reaction Al(N(CH3)2)(iPr-amd)* → Al(N(CH3)2)* + iPr-amd* on Al-terminated θ-CuAl2(001), iPr-amd: N,N'-diisopropylacetamidinate; harmonic transition-state theory on RPBE//rev-vdW-DF2 (remark: the surface itself rearranges; only an estimate, as no saddle converged); log10 of the forward rate coefficient in s⁻¹ at 200 °C: -5.4; log10 of the forward rate coefficient in s⁻¹ at 300 °C: -2.4; log10 of the forward rate coefficient in s⁻¹ at 400 °C: -0.3; common logarithm of the rate constant of the back reaction in s⁻¹ per site, at 300 °C and unit coverages: 0.2
isolated neutral Si–Sb atom pair, lowest electronic state found, classical scattering by the repulsive part of the potential, Sb striking Si at rest, by laboratory energy; scalar-relativistic r2SCAN (remark: not checked against measurements); Sn(E = 534 eV): 652 eV Å²; Sn(E = 1601 eV): 1170 eV Å²; Sn(E = 5335 eV): 2020 eV Å²
transition state in the aqueous cleavage of the Si-Cl bond of Si(OSiH3)2(OH)-Cl (a cluster model of SiO2 with leftover Cl) by OH⁻, 3 further explicit waters, etchant at 1 mol/L, direct path with no adduct; at this point: Si-O forms, Si-Cl breaks and 3 H transfers; ωB97M-V/SMD//B3LYP-D4; Wiberg index of the scissile Si–Cl bond to the leaving group: 0.52; partial charge on the central Si from IAO population analysis: 1.74 e; IAO-derived partial atomic charge on the Cl being displaced: -0.56 e; forming-bond Si–O Wiberg index: 0.26
a free-standing (111) film of 5 cation layers cut from polar orthorhombic (Pca21) Hf0.5Zr0.5O2, polar axis c, Hf and Zr in alternate planes, with 4 HF taken up on each face per 45 Å² cell; r2SCAN+rVV10 (remark: not checked against measurements); vertical distance from cation layer 1 to cation layer 2, counted from the surface with positive bound charge: 2.963 Å; vertical distance from cation layer 2 to cation layer 3, counted from the surface with positive bound charge: 2.969 Å; vertical distance from cation layer 3 to cation layer 4, counted from the surface with positive bound charge: 2.967 Å; vertical distance from cation layer 4 to cation layer 5, counted from the surface with positive bound charge: 2.954 Å
clean Si(111)-2×2 with adatoms, band of the rock of SiH3 bonded to Si (2 modes per cell) at the reacting site after the step Si2H6(g) → Si2H5* + H* (at an adatom and the nearest rest atom (bare Si and bare Si)), 1.5 nm² cell; r2SCAN+rVV10 (remark: the product may have lower forms); band composition (share of the assigned motion): 57 %
gaseous Co(acac)3, acac: acetylacetonate; ωB97M-V//PBE0-D3(BJ); multiplicity of the lowest-energy spin state: 1
amorphous InGaZnO4 with 6.9 OH per nm², surface O atom (bonded to H and Ga, and to Al of the adsorbate; donating an H bond to O; 0.1 Å above the adsorbate-free surface's top heavy atom) beside intact adsorbed AlMe3, coverage 0.86 per nm²; HSE06 ΔSCF on r2SCAN+rVV10 geometries (remark: its lab check passed, but had no case like this; one small patch, and a learned potential made the glass; the surface is metastable, as it has a lower form; at best metastable, as a reacted form is lower); O 1s core-level binding energy (CLBE, from the surface's pre-adsorption vacuum level, aligned to one measured peak): 537.19 eV; ΔEB(O 1s) relative to the substrate line: 2.66 eV
one adsorbed Ru atom on a (0001)-oriented Ti substrate compressed by 3% along both in-plane directions; RPBE (remark: not checked against measurements; probably depends on the cell's size; the clean slab's structure differs between functionals); minimum activation energy for surface diffusion by hopping: 0.273 eV
one Au atom on suspended single-layer 1H-MoS2 with a vacancy cluster of one Mo plus three nearest-neighbour S atoms, cut from the top face, at the transition state for passing through; r2SCAN+rVV10; out-of-plane position relative to the sheet center plane: -1.27 Å; Au Bader charge: -0.08 e; Hirshfeld spin moment of Au: 0.11 μ_B; total magnetic moment: 1 μ_B; shortest Au–S interatomic distance: 2.43 Å; shortest Au–Mo interatomic distance: 2.70 Å
alpha-quartz SiO2 (space group P3221, #154), complex formed by Ge at the Si position and C at the Si position, charge -1, spin 1/2, about C1 symmetry, nucleus: O with 1 Si at 1.60 Å and 1 Ge at 1.90 Å, 1.9 Å from the atom with the most spin; DD-PBE0 on HSE06 geometries (remark: this charge is never the stable one; the sign means little, as η is near 1); quadrupolar coupling constant χ of oxygen-17: -4.14 MHz
Dy-doped m-ZrO2 (P21/c), 6.25 cat% Dy, with 1.56% compensating O vacancies, stress-free, one quasi-random Zr30Dy2O63 cell; r2SCAN meta-GGA (remark: not checked against measurements); mean electronic dielectric constant: 4.76
sapphire (Al2O3), vacancy on the Al sublattice, charge +1, spin 1, about C1 symmetry, nucleus: Al with 6 O at 1.82 to 1.98 Å, 1.93 Å from the atom with the most spin; r2SCAN on HSE06 geometries (remark: the state is in doubt; the isotropic part lacks core polarization); a_iso(²⁷Al): -10.9 MHz; axial part b of the aluminum-27 hyperfine interaction (A∥ = A_iso + 2b): 0.54 MHz